{"compound": "the gas-phase dissociation Hhfac⁺ → CF3C(OH)CC(O)CF3 + H⁺", "system": "parent molecule: hexafluoroacetylacetone (enol)", "method": "ωB97M-V//ωB97X-D3(BJ)", "remark": "not checked against measurements", "dissociation energy at 0 K [eV]": 8.39}
{"compound": "Si–O bond hydrolysis of the low-k SiCOH model cluster Si(CH3)2(OH)-OSiH3 in liquid water", "system": "in neat water with 3 additional explicit waters, associative route", "method": "LC-ωPBE-D3(BJ)/SMD//B3LYP-D4", "remark": "this method missed its lab check; the change with temperature is unreliable", "log10 of the Eyring rate per bond in s⁻¹ (80 °C, in pure water)": -7.9, "log10 of the Eyring rate per bond in s⁻¹ (160 °C, in pure water)": -5.8}
{"compound": "Ta(NH)I4 on N-terminated ε-TaN(10-11)", "method": "RPBE//rev-vdW-DF2", "remark": "the same calculation in rev-vdW-DF2 missed its lab check", "formation energy (against Ta(s), HI(g), NH3(g) and H2(g)) [eV]": -6.51}
{"compound": "Co at the (10-11)[1-210] symmetric tilt grain boundary in hcp Ru", "system": "substituting for Ru, 1.52 solute atoms per nm²", "method": "LDA + Landauer transport", "remark": "the same calculation in r2SCAN missed its lab check on pure metals' clean boundaries; the functionals differ widely on the added resistance; what a magnetic solute adds depends strongly on the functional; the functionals differ on the solute's moment; may not be converged; its magnetic state is unsure", "specific resistance added to the clean boundary's [fΩ m²]": 0.020, "specific resistance [fΩ m²]": 0.303, "mean electron reflection probability [%]": 32.9, "Landauer conductance per area [×10¹⁵ S/m²]": 1.088}
{"compound": "rutile GeO2", "system": "Ru_i", "method": "r2SCAN with HSE06 band edges", "remark": "a lower state may be missing; less sure for a partly filled d or f shell; an unsure finite-size correction; the host's gap may be too narrow", "transition level above valence band (+4/+3) [eV]": 0.73, "transition level below conduction band (+4/+3) [eV]": 3.03, "transition level above valence band (+3/+2) [eV]": 1.30, "transition level below conduction band (+3/+2) [eV]": 2.46}
{"compound": "gas-phase reaction SeMe2 → SeMe + Me", "method": "PBE0-D3(BJ)", "Se-C distance to the leaving ligand in the reactant [Å]": 1.940, "total Wiberg-Mayer bond order to the leaving ligand": 1.02, "relaxed force constant of the bond that breaks [N/m]": 267, "Bader charge on the leaving ligand in the reactant [e]": -0.09, "electronic dissociation energy to unrelaxed fragments [kJ/mol]": 316}
{"compound": "a-TiO2 (4.1 OH/nm²)", "system": "reaction SiMe2(NMe2)2 → SiMe2(NMe2)* + NMe2* (SiMe2(NMe2)2 = bis(dimethylamino)dimethylsilane), lateral cell area 1.46 nm², under 10 Pa of gas", "method": "transition-state theory on HSE06-D3(BJ)//r2SCAN+rVV10", "remark": "r2SCAN+rVV10 missed its lab check on sticking probabilities; a lower path may exist; one patch of a glass that a learned potential made; with estimated vibrations", "log10 of the rate constant of the reaction from the adsorbed state in s⁻¹ (250 °C)": 1.6}
{"compound": "model SiOCH (amorphous SiO2, methylated, Si-CH3: 2.8/nm², OH: 1.4/nm²) after the step MoOF4 + O-H* → O-MoOF3* + HF", "system": "reaction MoOF3* + H2 → MoHOF2* + HF, slab cell with a surface area of 1.45 nm²", "method": "r2SCAN+rVV10", "remark": "one patch of a glass that a learned potential made; the reference surface relaxed to a lower form; the slab may have a lower form", "H-F distance at the transition state (a bond that the reaction forms) [Å]": 1.26, "Mo-H distance at the transition state (a bond that the reaction forms) [Å]": 1.93, "H-H distance at the transition state (a bond that the reaction breaks) [Å]": 0.95, "Mo-F distance at the transition state (a bond that the reaction breaks) [Å]": 2.19, "lower bound on the transition state's imaginary frequency [cm-1]": 884, "zero-point correction to the transition-state energy (relative to the separated reactants) [eV]": 0.12}
{"compound": "amorphous InGaZnO4", "system": "Zn atom (bonded to 4 O; 3.98 Å from the defect) at an O vacancy holding one H (charge +1; as H on metal; the missing O was bonded to 1 In, 1 Ga and 2 Zn; nearest metals Ga at 2.0 Å, Zn at 2.2 Å, Zn at 2.4 Å, In at 3.0 Å and Ga at 3.1 Å)", "method": "HSE06 on r2SCAN geometries", "remark": "such values missed their lab check; a learned potential made the glass", "quadrupole coupling C_Q of ⁶⁷Zn [MHz]": 16.7}
{"compound": "Sn(NMe2)4 adsorbed on Si(100)-(2×1), with one OH and one H on each dimer, and every OH on the same side of the row", "system": "0.85 intact molecules per nm²", "method": "rev-vdW-DF2//r2SCAN+rVV10", "remark": "not checked against measurements; at best metastable, as a reacted form is lower in r2SCAN+rVV10", "adsorption energy (negative if bound) [eV]": -1.15}
{"compound": "amorphous In-Ga-Zn oxide (In:Ga:Zn = 3:1:1)", "system": "O atom (bonded to 2 In, 1 Ga and 1 Zn; 3.30 Å from the defect) at interstitial H (charge +1; as a hydroxyl; nearest metals Zn at 2.5 Å, In at 2.7 Å, Zn at 2.7 Å, In at 2.8 Å and Zn at 2.8 Å)", "method": "LAK on r2SCAN geometries", "remark": "such values missed their lab check; a learned potential made the glass", "quadrupole coupling C_Q of ¹⁷O [MHz]": -1.49}
{"compound": "N vacancy near the interface of Si3N4 on polar Al0.25Ga0.75N surfaces", "system": "amorphous Si3N4 on Al0.25Ga0.75N(000-1) (N face), interface no. 2, 3.7 Å from the interface into the Si3N4, site with 3 Si nearest neighbours", "method": "DFT-HSE06", "remark": "one site in one model; a metastable level; includes a wider rearrangement of the stack; the carrier is trapped on other atoms nearby; not converged with the cell's size; this method missed its lab check", "transition level above valence band of Al0.25Ga0.75N (+1/0) [eV]": 1.53, "transition level below conduction band of Al0.25Ga0.75N (+1/0) [eV]": 2.19, "transition level above valence band of amorphous Si3N4 (+1/0) [eV]": 0.89, "transition level below conduction band of amorphous Si3N4 (+1/0) [eV]": 3.55}
{"compound": "4H-SiC", "space_group": "P63mc", "system": "interstitial O, 4H polytype, charge -2, no free-carrier scattering, 1e20 defects/cm³, averaged over directions", "method": "HSE06 (partly with r2SCAN force constants) + T-matrix and Boltzmann transport", "remark": "the same calculation in r2SCAN missed its lab check on dopants that give free carriers; the defect's scattering is probably a little low", "lattice thermal conductivity at 300 K (free paths limited by boundaries to 20 nm) [W/(m K)]": 27.0, "lattice thermal conductivity at 300 K (free paths limited by boundaries to 100 nm) [W/(m K)]": 63.7, "lattice thermal conductivity at 300 K (free paths limited by boundaries to 1000 nm) [W/(m K)]": 139}
{"compound": "2H-AlN", "system": "V_Al, total magnetization (μB): 1 for q = -2, 0 for q = -3, metastable minimum for q = -2", "method": "DD-r2SCAN", "remark": "such values missed their lab check", "vertical emission energy if radiative (electron capture at charge -2) [eV]": 2.37, "vertical photoionization energy (electron release from charge -3) [eV]": 4.09, "vertical emission energy if radiative (hole capture at charge -3) [eV]": 2.56, "vertical photoionization energy (hole release from charge -2) [eV]": 4.27}
{"compound": "neutral N atom interacting with a neutral Sn atom in vacuum", "system": "lowest electronic state identified", "method": "scalar-relativistic r2SCAN", "highest occupied orbital energy (0.45 Å apart) [eV]": -3.27, "highest occupied orbital energy (0.5 Å apart) [eV]": -3.35, "highest occupied orbital energy (0.6 Å apart) [eV]": -2.78, "highest occupied orbital energy (0.7 Å apart) [eV]": -2.26, "highest occupied orbital energy (0.8 Å apart) [eV]": -1.74, "highest occupied orbital energy (0.9 Å apart) [eV]": -1.96}
{"compound": "β-Si3N4", "space_group": "P63/m", "system": "Sn on Si's site, with the pure elements as reservoirs", "method": "DFT-HSE06", "remark": "not checked against measurements", "formation energy with Fermi level in mid gap [eV]": 4.43, "most stable charge with Fermi level in mid gap [e]": 0.00, "formation energy with Fermi level at valence band top (charge 0) [eV]": 4.43, "formation energy with Fermi level at valence band top (charge -2) [eV]": 12.98}